[HSE06 + SOC] CdC6O4Cl2·3H2O (space group #15), electrons as charge carriers: maximum S²σ/τ at 600 K = 5.9 ×10¹⁰ W/(m K² s)
[DFT (r2SCAN)] RaAu2O4 (space group #88), recoil-free γ-ray resonance absorption by gold-197: Au quadrupole splitting = 1.45 mm/s, V_zz at the Au nucleus = 13.5 ×10²¹ V/m², asymmetry parameter of the electric field gradient at Au = 0.32
[G0W0@PBE] chalcopyrite CuAlSe2 (space group #122), structure relaxed at the r²SCAN level: theoretical bandgap = 2.33 eV; vs lab value: band gap 2.7 eV (chalcopyrite, 298 K)
[DFT (r2SCAN)] KLiPuS3 (space group #63): Li quadrupolar coupling constant C_Q (absolute value) = 0.047 MHz
[HSE06 + SOC] In0.0625Ga0.9375N/In0.3125Al0.6875N grown on ZnO(10−10) (remark: the electron barrier from the first layer into the second missed its lab check): band offset CBM(In0.3125Al0.6875N) − CBM(In0.0625Ga0.9375N) = -0.001 eV
[r2SCAN + SOC] Mg4MnB10 (space group P6/mmm): orbital moment per Mn atom (M ∥ c) = 0.003 μ_B, orbital moment per Mn atom (M ∥ a) = -0.002 μ_B
[r2SCAN + SOC] AcFeTeO6 (space group #163): m_orb(Fe) for M ∥ [104] = 0.014 μ_B, Fe orbital magnetic moment (spin quantization axis along [1 0 −0.06]) = 0.014 μ_B
[r2SCAN with HSE06 band edges] monoclinic ZrO2, Ru interstitial (remark: further charges may be stable): trap level E_t − E_v (0/+1) = 3.62 eV, trap depth E_c − E_t (0/+1) = 1.59 eV